Calculated properties

| Crystal | Symmetry | Case | Functional | Remark | Result |
|---|---|---|---|---|---|
| monoclinic HfO2 | P21/c | vacancy of Hf, in its lowest form at each charge | DD-r²SCAN | a doubtful state; not checked against measurements | lowest principal value of the elastic dipole (positive if it expands the crystal) (charge -4, Fermi level at the valence band top) 5.8 eV; middle principal value of the elastic dipole (positive if it expands the crystal) (charge -4, Fermi level at the valence band top) 8.8 eV; highest principal value of the elastic dipole (positive if it expands the crystal) (charge -4, Fermi level at the valence band top) 24.4 eV |
| 4H-SiC | - | Al–vacancy complex (Al_{Si}–V_{Si}), in the lowest form on its migration path | PBEsol | a rival form or path lies close; the pair may not be bound; the supercell may bias an open shell's anisotropy; not checked against measurements | lowest principal value of the elastic dipole (positive if it expands the crystal) (charge -1, Fermi level at the valence band top) -21.0 eV; middle principal value of the elastic dipole (positive if it expands the crystal) (charge -1, Fermi level at the valence band top) -7.9 eV; highest principal value of the elastic dipole (positive if it expands the crystal) (charge -1, Fermi level at the valence band top) 4.0 eV |